First-principles data

We ran r²SCAN on SrTiCu (space group Imma) and found that its net magnetic moment μ is 0.0 μB per atom.
We ran r2SCAN+rVV10 on Hf3MoAs6 (space group P21/m) and found that its mean atomic volume is 19 Å^3/atom.
We ran r2SCAN+rVV10 on NbAsS$_5$ (space group P1) and found that its net magnetic moment μ is 0.0 μB per atom.
When TiV$_2$O$_4$ (space group Cm) is calculated with r2SCAN+U, the largest local moment is 2.10 Bohr magnetons and the μ_0M_s is 0.00 T.
When inverse spinel nickel aluminate (space group P4$_1$22) is calculated with r²SCAN, the net magnetic moment μ is 0.0 μB per atom.
We ran r²SCAN on CaGeO4 (space group P-1) and found that its mean atomic volume is 15 Å^3/atom.
We ran r2SCAN+U on Cu6B12O25 (space group P1) (remark: the magnetic order is undecided) and found that its largest local moment is 0.76 Bohr magnetons, its μ_0M_s is 0.12 T and its energetic preference for ferromagnetism over the lowest-lying alternative ordering is -2 meV per magnetic atom.
When NiIn2Te4 (space group P-3m1) is calculated with r2SCAN+rVV10, the mean atomic volume is 31 Å^3/atom.
We ran r2SCAN+U on Cr$_2$NbO$_6$ (space group Pc) (remark: the magnetic order is undecided) and found that its largest local moment is 2.41 Bohr magnetons, its μ_0M_s is 0.62 T, its modulus of the electron spin polarization P(E$_F$) is 100 % and its energetic preference for ferromagnetism over the lowest-lying alternative ordering is 0.0 meV per magnetic atom.
When IrSF (space group C2/m) is calculated with r2SCAN+rVV10, the mean atomic volume is 14 Å^3/atom.
When SnGeS$_3$ (space group C2/m) is calculated with rev-vdW-DF2, the formation energy is -0.4 eV/atom.
When TiSbO$_2$ (space group Cmc2$_1$) is calculated with r2SCAN+U+rVV10, the mean atomic volume is 15 Å^3/atom.
When Cs$_8$CrO$_5$(N$_3$)$_3$F (space group P1) is calculated with r2SCAN+rVV10, the E$_{hull}$ (compound itself excluded from the hull) is 30 meV/atom.
We ran r2SCAN fit to orders on Mg$_2$PdF$_6$ (space group P-31m) (transition: Néel) and found that its mean-field Néel temperature T_N from energy mapping is 25 K, its θ$_{CW}$ (fit to energies of magnetic configurations) is -23 K, its magnon bandwidth from energy mapping is 7 meV and its spin-wave velocity (total-energy mapping) is 4.3 km s⁻¹.
When Nb$_4$F$_7$ (space group Cmmm) (no spin) is calculated with r²SCAN, the density ρ is 5.64 g/cm3, the cohesive energy is 5.46 eV/atom and the density of states at the Fermi energy is 0.134 per eV per atom.
We ran r2SCAN+rVV10 on Cu2GaAl3P2Se4 (space group C2) and found that its mean atomic volume is 21 Å^3/atom.
When TlCd$_5$O(OH)$_6$F$_5$ (space group Pm) is calculated with r2SCAN+rVV10, the net magnetic moment μ is 0.0 μB per atom.
When BaYZrPdAu (space group I4/mmm) is calculated with r²SCAN, the mean atomic volume is 30 Å^3/atom.
When Nb$_2$Fe(10-14) (space group P-3m1) is calculated with r²SCAN, the workfunction is 3.9 eV.
We ran r²SCAN on the (100) surface of Li5GaS4 (space group P-42m) and found that its ionization energy is 4.8 eV.
When NbO$_2$F (niobium dioxyfluoride) (space group P4$_2$/m) is calculated with r²SCAN, the mean atomic volume is 17 Å^3/atom.
We ran r²SCAN on BaCuZnF7 (space group P21/c) and found that its calculated bandgap is 1.5 eV.
We ran r²SCAN on Lu2RuO6 (space group Pbca) and found that its net magnetic moment μ is 0.0 μB per atom.
We ran r²SCAN on Ba$_2$AuBi (space group Fm-3m) and found that its high-frequency dielectric constant ε$_∞$ (r2SCAN) is 17.37.
We ran r²SCAN on Sn$_3$BN$_5$ (space group Pnma) and found that its formation energy is -0.1 eV/atom.
When Ba$_3$PbSe$_4$ (space group Pm-3m) is calculated with r2SCAN+rVV10, the bulk modulus is 43 GPa.
When BaCrRuH$_7$ (space group P4$_2$/mmc) is calculated with r²SCAN, the density ρ is 4.42 g/cm3, the E$_{hull}$ (compound itself excluded from the hull) is 127 meV/atom and the cohesive energy is 3.01 eV/atom.
Experiment gives KCuCl3 (monoclinic, P21/c) a density of 2.86 g/cm³. We ran r2SCAN+U on KCuCl$_3$ (potassium copper trichloride) (space group Cmcm) and found that its density ρ is 2.94 g/cm3 and its E$_{hull}$ (compound itself excluded from the hull) is 20 meV/atom.
We ran r²SCAN on Fe$_3$IrO$_6$ (space group R-3) and found that its mean atomic volume is 11 Å^3/atom.
When Ga$_4$Si (space group P6$_3$/mmc) is calculated with r²SCAN, the calculated bandgap is 0.0 eV.
When the (0001) surface of Cr2Al (space group P-3m1) is calculated with r2SCAN+rVV10, the surface energy γ is 2.6 J/m2.
In experiments on Hg0.25Cd0.75Te (alloy, F-43m), the optical gap is 1.15 eV (film, electrodeposited as x = 0.72, annealed at 300 C with Hg loss, optical absorption). When ordered Hg$_{0.25}$Cd$_{0.75}$Te (space group P-43m) is calculated with HSE06 with spin-orbit coupling, the calculated bandgap is 0.8 eV.